gaseous ScI2(OH)⁺, doublet, rearranged, cation of: hydroxodiiodoscandium | ωB97X-D3(BJ) | shortest Sc–I interatomic distance: 2.677 Å | scandium–oxygen distance: 1.784 Å